{"compound": "In-Ga-Zn oxide (amorphous, 2:1:2 metal atomic ratio)", "system": "metal with a share of the trapped electrons at an O vacancy (charge 0)", "method": "r2SCAN ΔSCF", "remark": "not checked against measurements; a learned potential made the glass; some sites may ionize in a larger cell", "average In 3d binding energy shift for 12 sites occupied by In, with respect to the In average in the defect-free film [eV]": -0.32, "lowest In 3d binding energy shift among 12 In sites with respect to the In average in the defect-free film [eV]": -0.70, "In 3d BE shift vs. the defect-free film's In mean (highest of 12 sites occupied by In) [eV]": -0.04, "dispersion (1 s.d.) of indium 3d core-level shifts among the 12 such sites occupied by indium [eV]": 0.24, "mean shift in In 3d core-electron binding energy (ΔCEBE) across the 7 sites whose first coordination shell is 4 O, measured from the In average in the defect-free film [eV]": -0.25, "mean shift in In 3d core-electron binding energy (ΔCEBE) across the 3 sites whose first coordination shell is 5 O, measured from the In average in the defect-free film [eV]": -0.29}
{"compound": "4-atom gold cluster supported on the bare (10-10) surface of wurtzite ZnO", "system": "best structure from the search, no reaction with the substrate", "method": "rev-vdW-DF2", "remark": "the same calculation in r2SCAN+rVV10 missed its lab check; a larger cell may hold a lower, longer shape", "Eb/n relative to isolated adatoms (positive = attractive) [eV]": 0.99, "reaction energy for cluster(N) → cluster(N−1) + isolated adatom, all adsorbed [eV]": 1.76, "ΔE per atom relative to bulk metal [eV]": 0.90, "per-atom atomization energy of the supported cluster, to free atoms and the bare surface [eV]": 2.47, "dissociation energy into adsorbed 2-atom and 2-atom clusters [eV]": 0.47}
{"compound": "benzaldehyde adsorbed on Ru(0001), with a full layer of H in fcc hollows", "system": "intact molecule, surface coverage 0.99 nm^-2", "method": "vdW-DF2", "remark": "not checked against measurements", "Ead (negative values indicate attraction to the surface) [eV]": -0.55}
{"compound": "GaAs (F-43m) with Si on 6.25% of the Ga sites (1.4×10²¹ cm⁻³)", "system": "periodic array of neutral dopants, at the undoped r2SCAN lattice", "method": "r²SCAN", "remark": "not checked against measurements", "SOC-induced change in EF − E_CBM (undoped host, rigid-band approximation, same electron concentration) [eV]": -0.001}
{"compound": "substitutionally doped 2H-MoTe2 (P63/mmc, Nb on Mo, site fraction 12.5%, N_Nb = 1.6×10²¹ cm⁻³)", "system": "neutral dopants periodically arranged in the layered bulk, cell fixed to the undoped r2SCAN+rVV10 one, spin-orbit interaction omitted", "method": "r2SCAN on r2SCAN+rVV10 geometries", "remark": "not checked against measurements; the band is ill-defined at some k-points", "band velocity at the Fermi surface normalized to the undoped band's (corrected for the dopant array's band folding)": 0.90, "spectral weight of the band crossing EF after unfolding [%]": 72, "Nb band character at EF [%]": 11, "site-projected band weight at the Fermi surface (replaced atom, before doping) [%]": 10}
{"compound": "dissociation of adsorbed CH3NH into adsorbed CH3N and H on the N/Ti-terminated TiN(100) surface", "method": "rev-vdW-DF2", "breaking N-H bond distance at the TS [Å]": 1.47, "abs(ν_imag) at the TS, rigid slab [cm-1]": 1250, "q_Bader(ads) at the TS [e]": -0.43, "ZPE correction to Ea,fwd [eV]": -0.13}
{"compound": "cubic cobalt disilicide (CoSi2)", "space_group": "Fm-3m", "system": "Ru(i) defect", "method": "PBEsol + defect scattering theory", "remark": "not checked against measurements", "dρ_0/dc (c → 0) [μΩ cm per at.%]": 9.60}
{"compound": "gas-phase ion-pair formation e⁻ + SiH2(NEt2) → SiH2⁻ + NEt2⁺ (rearranged) + e⁻", "method": "CCSD(T)//ωB97X-D3(BJ)", "remark": "not checked against measurements", "thermochemical threshold Eth(0 K) [eV]": 6.98}
{"compound": "amorphous Si3N4 surface with 4.3 NH2 nm⁻² and 4.3 NH nm⁻²", "system": "Mo(CO)6 adsorbed on a full inhibitor layer of methanesulfonic acid (bound by MeSO3H + NH2* → CH3SO3* + NH3; 3.4 per nm²), 1.16 nm² surface unit cell", "method": "HSE06-D3(BJ)//r2SCAN+rVV10", "remark": "not checked against measurements; one patch of a glass that a learned potential made; the slab has a lower form", "ΔE_ads for the molecularly adsorbed state (negative = stable) [eV]": -0.71}
{"compound": "one cadmium atom on a free-standing graphene sheet with a single carbon vacancy", "method": "HSE06+rVV10 on r2SCAN+rVV10 geometries", "remark": "the same calculation in r2SCAN+rVV10 missed its lab check", "E_ads at the most favorable site, referenced to the isolated atom, positive for binding [eV]": 0.53, "energy at the top of the pass-through barrier, relative to the atom far from the sheet [eV]": 3.58, "most favorable site energy, adatom on the perfect sheet as reference [eV]": -0.35, "transition-state energy for passing through the sheet, relative to an adatom on the pristine sheet [eV]": 3.75}
{"compound": "octafluorocyclobutane adsorbed on bare α-Al2O3(0001)", "system": "intact molecule, surface coverage 0.73 nm^-2", "method": "ωB97M-V//r2SCAN+rVV10", "remark": "not checked against measurements", "Ead (negative values indicate attraction to the surface) [eV]": -0.67}
{"compound": "(101) surface of α-cristobalite SiO2 with 4.9 Q³ silanols/nm²", "system": "band of the symmetric Si-C stretch of CH3 bonded to Si (mixed with the Si-N stretch of N bonded to two C and Si; one mode per cell) at the reacting site after the step O-H* + SiMe2(NMe2)2 → O-SiMe2(NMe2)* + HNMe2, 1.6 nm² supercell", "method": "r2SCAN+rVV10", "remark": "not checked against measurements; the product may have lower forms; less sure, as it couples to atoms that were held", "out-of-plane IR intensity per cell [km/mol]": 1.1}